Calculated properties

Formula  Space group  System  Theory  Shear modulus (Hill average) [GPa]  Young's modulus (Hill average) [GPa]  Elastic constant C11 [GPa]  Elastic constant C12 [GPa]  Elastic constant C13 [GPa]  Elastic constant C33 [GPa]
In1 Sr1  R-3m, rhombohedral  relaxed from R-3m  PET-OMAD-S (machine-learned potential)  19.91  47.77  54.62  18.95  15.74  35.07
Sc4RhCo3  P4/mmm  -  SevenNet-l3i5 (machine-learned potential)  26.95  75.86  188.4  109.0  111.4  187.8